Formula	Space group	System	Functional	Remark	Result
L12 TaRh3	Pm-3m	-	PBEsol+DMFT	-	largest lasting moment of a d shell in the paramagnet 0.048 μB; largest instantaneous moment of a d shell 1.262 μB
L12 TiPd3	Pm-3m	-	PBEsol+DMFT	-	largest lasting moment of a d shell in the paramagnet 0.192 μB; largest instantaneous moment of a d shell 1.602 μB
TaVSi	P-62m	-	PBEsol+DMFT	-	largest lasting moment of a d shell in the paramagnet 0.549 μB; largest instantaneous moment of a d shell 1.912 μB
CaPdO3	P6_322	neutral O monovacancy, supercell of 30 atoms	PBEsol+DMFT	-	largest lasting moment of a d shell in the paramagnet 0.030 μB; largest instantaneous moment of a d shell 1.110 μB
AgZn2MnS4	I-42m	substitutional Br on the S site, 1 in every 16 substituted	PBEsol+DMFT	-	largest lasting moment of a d shell in the paramagnet 4.345 μB; largest instantaneous moment of a d shell 4.409 μB
W2RuIr	C2/m	-	PBEsol+DMFT	-	largest lasting moment of a d shell in the paramagnet 0.104 μB; largest instantaneous moment of a d shell 1.524 μB; mass enhancement of the quasiparticles 1.040
Sc3Mn2PdGe3	Amm2	(010) surface, 5.6 Å film	PBEsol+DMFT	not the ground state	largest lasting moment of a d shell in the paramagnet 3.517 μB; largest instantaneous moment of a d shell 3.664 μB
CrV2WN4	P-6m2	-	PBEsol+DMFT	-	largest lasting moment of a d shell in the paramagnet 0.536 μB; largest instantaneous moment of a d shell 1.978 μB